Computed values

orthorhombic Al₃V₂Ti₂ in Cmmm, no. 65 was studied in r2SCAN, where its real permittivity ε′ at 633 nm equals 0.70 and its dielectric loss factor ε″ at 633 nm wavelength equals 25.